Simulation summary

Crystal & System & Theory & Remark & ΔE_max of the proposed path (covered − clean surface, gas-phase reference) [eV] \\
\hline
SiH4* → SiH3* + H*, Ni/Si-terminated NiSi(111), 1.3 iPr-amd nm⁻² precoverage & 1.54 nm² cell, iPr-amd: N,N'-diisopropylacetamidinate & optB88-vdW//rev-vdW-DF2 & the same calculation in rev-vdW-DF2 missed its lab check on clean surfaces' barriers; no saddle was found on the path; the clean surface's cell may differ in width; the clean surface's value is doubtful; it binds differently on the clean surface & 0.00 \\
decomposition of Ir(CH2CHCH2)* to Ir* + CH2CHCH2* on Si-terminated IrSi(011), axes b < a < c, pre-dosed with 15.3 Si per nm² & A = 1.57 nm² & r2SCAN+rVV10//rev-vdW-DF2 & the same calculation in rev-vdW-DF2 missed its lab check on clean surfaces' barriers; the surface itself rearranges; the layer is metastable; the clean surface was searched harder than the layer; no saddle was found on the path & -3.18 \\
the reaction SiH3N(CH3)2* → SiH2N(CH3)2* + H* on Si-terminated CoSi2(111) precovered with 5.4 Co per nm² & 1.12 nm² cell & r2SCAN+rVV10//rev-vdW-DF2 & the same calculation in rev-vdW-DF2 missed its lab check on clean surfaces' barriers; may include the slab's own magnetism; the clean surface was searched harder than the layer; no saddle was found on the path; it binds differently on the clean surface; the clean surface's value is doubtful; the top lies below the separated reactants or products & -2.27 \\
Ir(CH2CHCH2)3* → Ir(CH2CHCH2)2* + CH2CHCH2* on CO-precovered Ir(111) (5.6 CO/nm²) & A = 1.61 nm² & RPBE//rev-vdW-DF2 & the barrier may be too high, as the path starts above the reactants' lowest state; no saddle was found on the path; it binds differently on the clean surface; the clean surface's value is doubtful & 0.38 \\